crystal	symmetry	case	theory	result	observed
AlN (aluminum nitride)	-	Sn replacing Al, 1 in 24	HSE06	theoretical largest energy gap near the Fermi level 3.743 eV; theoretical E_LUMO − E_HOMO 0.614 eV; M_tot per cell 0.988 μ_B; largest on-site spin moment 0.185 μ_B	undoped AlN (hexagonal, P63mc): band gap = 6.0 eV
(010) ordered Ge0.5Si0.5P surface	Cm, No. 8	5.2 Å film	PBEsol	theoretical energy gap 0.00 eV	-